First-principles data

[ωB97M-V/SMD//B3LYP-D4 with no outer waters] [Zr(H₃SiO₄)(OH)₄(H₂O)]⁻ anion in water, distorted octahedral, singlet, ligand bound by 1 O, protonated at O ×3; ligand, in any protonation state: silicate: Wiberg bond order from Zr to the ligand's O = 0.60, lowest Wiberg bond order from Zr to hydroxide = 0.58, highest Wiberg bond order from Zr to hydroxide = 0.80, Wiberg bond order from Zr to water = 0.21
[ωB97M-V/SMD//B3LYP-D4 with no outer waters] [Zr(O₂)(OH)₂(H₂O)₂] in water, roughly trigonal prismatic, singlet, ligand bound by 2 O; ligand, in any protonation state: peroxide: Wiberg bond order from Zr to the ligand's O = 0.71, Wiberg bond order from Zr to hydroxide = 0.81, Wiberg bond order from Zr to water = 0.30